The Rh_Hf defect in monoclinic HfO2 (P21/c, #14) (spin state with total moment 1 μB for defect charge -2 and 0 μB for defect charge -3, metastable form of the defect at charge -3) was studied in hybrid DFT (HSE06) (remark: a lower electronic state was found; such energies were too low in their lab check), where its vertical defect-to-conduction-band transition energy, initial charge -3 equals 3.01 eV.